## clean Si(001)-2×1, band of the symmetric Si-Cl stretch of Cl bonded to Si (mixed with the Si-Si stretch of SiH bonded to two Cl and Si; one mode per cell) at the reacting site after the step SiH2Cl2(g) → SiHCl2* + H* (at the two atoms of one dimer (bare Si and bare Si)), 2.4 nm² cell
rev-vdW-DF2 results
remark: the product may have lower forms
mean bond length ⟨r⟩ of the stretching bonds: 2.071 Å